DFT results

Ni₄PtIrFe₂ (space group Pmm2, orthorhombic) by PET-OMat-S (machine-learned potential) => bulk elastic modulus 120 GPa
Al₂InAs₂Sb (space group P3m1, trigonal) by PET-OMAD-S (machine-learned potential) => bulk elastic modulus 54 GPa
rutile niobium(IV) oxide (space group P4₂/mnm, tetragonal) by PET-OMat-S (machine-learned potential) => bulk elastic modulus 231 GPa; vs measured: NbO2 (tetragonal, I41/a): bulk modulus = 235.42 GPa (296 K, adiabatic, Hill average from single-crystal constants, ultrasonic pulse)
ZnS (space group F-43m), on the lattice of ZnSe by PET-MAD-S 1.6 (machine-learned potential) => bulk elastic modulus 39 GPa; vs measured: unstrained ZnS (cubic ZnS type, F-43m): bulk modulus = 76 GPa (mean cation polyhedral modulus, equals crystal's by symmetry)